crystal	symmetry	case	method	remark	result	expt.
Hf5ZrCN5	P1, #1	-	DFT-PBEsol	-	density of states within about 0.4 eV of the Fermi energy 0.290 states/eV per atom	-
ZrO2 (zirconium dioxide)	P42/nmc, #137	(100) facet, 21.7 Å thick film	DFT (r2SCAN)	-	electron affinity (EA) 2.00 eV	ZrO2 (phase not stated): electron affinity = 2.5 eV
Ga4Al3As7	Cm	Pb substituting for Ga (site 3 of 4), 1 in 12	PW91	doubtful	total magnetic moment per cell 0.286 μ_B; maximum local spin moment 0.045 μ_B	-
ordered Ga0.5Al0.5N (100) surface	Pmn21, #31	9.5 Å thick film	DFT-PBEsol	doubtful: it includes the strain energy of another functional's geometry	surface formation energy 2.15 J m-2	-